Calculated properties

[HSE06] VZn₅ in #10, on the lattice of ZrZn5: calculated band gap Eg = 0.00 eV
[PBEsol] RbLiSe in P4/nmm, on the lattice of KLiSe: elastic stiffness constant C33 = 55.08 GPa, elastic stiffness constant C44 = 10.38 GPa, polycrystalline Poisson's ratio ν (Hill average) = 0.303, longitudinal sound velocity vl (polycrystalline) = 3.768 km/s, polycrystalline transverse sound velocity = 2.003 km/s, θD from elastic constants = 231.7 K
[BEEF-vdW] Zr₂InN in #194, +0.75% uniaxial strain along [0001]: near-Fermi-level density of states (DOS, window half-width ≈ 0.2 eV) = 0.423 states/eV per atom, E_strained − E_unstrained = 0.448 meV per atom, uniaxial stress σ (positive in tension) = 1.227 GPa
[r2SCAN] NaLiGa₂Te₄ in #82: volume per atom = 32.4 Å^3/atom
[PBEsol] CaZrTi2O7 in C2: calculated band gap Eg = 3.71 eV
[r2SCAN] ZrGe₂O₆ in #162: calculated band gap Eg = 4.14 eV
[rVV10] C₂Br₄S₂ in #14 (remark: doubtful): hole conductivity effective mass (directional harmonic mean) = 2.563 m_0
[r2SCAN] Na₂AuCuSe₂ in #12: theoretical density = 5.073 g/cc, average nearest-neighbor distance ⟨dNN⟩ = 2.527 Å, lattice parameter along the a axis = 14.04 Å, b-axis lattice constant = 4.281 Å, unit-cell parameter c = 5.060 Å, β angle of the conventional unit cell = 90.68 °
[PET-OMat-S (machine-learned potential)] Ca4BiTe2Br in I4/mmm (remark: without LO-TO splitting): maximum zone-center phonon frequency (no LO-TO splitting) = 172 cm⁻¹
[HSE06] V2Fe in P-3m1, on the lattice of V2Ru (remark: without LO-TO splitting): maximum zone-center phonon frequency (no LO-TO splitting) = 291 cm⁻¹
[PET-MAD-S 1.6 (machine-learned potential)] FrNa₂AsS₄ in #121: lowest zone-centre optic mode frequency (negative when imaginary) = 29.12 cm⁻¹
[N12] Ga₃N₂P in #119: E_form = -0.26 eV atom⁻¹
[HSE06] Ta₂Al in #69, on the lattice of Mo2Al: near-Fermi-level density of states (DOS, window half-width ≈ 0.2 eV) = 0.540 states/eV per atom, mean Fermi speed = 5.596 10⁵ m/s
[vdW-DF-cx] Cd₂Mg₃ZnSe₆ in #1: E_form = -0.93 eV atom⁻¹
[PBEsol] LiSi₂P₃ in #44, +2.25% shear strain between [001] and [100]: calculated band gap Eg = 0.17 eV
[r2SCAN+rVV10] ZrAlC₂ in #123: near-Fermi-level density of states (DOS, window half-width ≈ 0.2 eV) = 0.587 states/eV per atom, mean Fermi speed = 4.709 10⁵ m/s
[r2SCAN] RuPt2Cd in P4/mmm: volume per atom = 15.7 Å^3/atom
[AM05] Mg₂Cd₃S₅ in #160: calculated lowest direct bandgap = 1.795 eV
[HSE06] MnNi₄ in #87 (remark: doubtful: it relaxed to a cell whose proportions differ from the given one's by over 8%): E_form = -0.18 eV atom⁻¹
[r2SCAN] ZnHfPtPd in #216, on the lattice of MgHfPtPd: average nearest-neighbor distance ⟨dNN⟩ = 2.802 Å, average distance from the Zn site to its 8 nearest neighbors = 2.802 Å
[r2SCAN+D3(BJ)] KLi2F3 in I4/mmm: hole conductivity effective mass (directional harmonic mean) = 2.094 m_0
[r2SCAN] CdHg₃STe₃ in #38, +1.6% biaxial strain in the (001) plane: volume per atom = 33.1 Å^3/atom
[PBEsol] Sc₃Y₂GaN₆ in #187: electron band mass = 0.49 m_0
[HSE06] TaTi₄VC₃ in #156: magnetization M = 0.25 μ_B/atom
[r2SCAN] Ag₅Al in #123: volume per atom = 16.9 Å^3/atom
[r2SCAN] Sr₂YAlAg₂Se₆ in #8: θD from elastic constants = 246.4 K
[rVV10] stibnite Sb2S3 in Pnma, +2% uniaxial strain along [001], other dimensions held: lowest zone-centre optic mode frequency (negative when imaginary) = 18.26 cm⁻¹
[PET-OMAD-S (machine-learned potential)] MoWSi₂C₄ in #156: lowest zone-centre optic mode frequency (negative when imaginary) = 98.89 cm⁻¹
[r2SCAN] MgHg₃O₄ in #47: calculated band gap Eg = 0.00 eV
[LDA] AgCdHgGaTe₄ in #82: volume per atom = 31.5 Å^3/atom
[PET-OMat-S (machine-learned potential)] TiVC in P21/m: lowest zone-centre optic mode frequency (negative when imaginary) = 220.5 cm⁻¹
[spline MEAM (force field)] A15 W, -1.5% biaxial strain in the (001) plane: lowest zone-centre optic mode frequency (negative when imaginary) = 83.48 cm⁻¹